DFT results

## HfTi2CN2 in P-3m1
DFT-PBE results
ΔEf: -1.56 eV atom⁻¹

## CuAu-ordered Ga2PAs in P-4m2, -1% biaxial strain in the (001) plane
DFT-PBEsol results
single-crystal elastic constant C33: 130.3 GPa
single-crystal elastic constant C44: 60.58 GPa
energy relative to the unstrained structure: 2.022 meV/atom
mean in-plane normal stress in the tension-positive convention: -1.312 GPa
ν_VRH: 0.253
polycrystalline longitudinal sound velocity: 5.492 km/s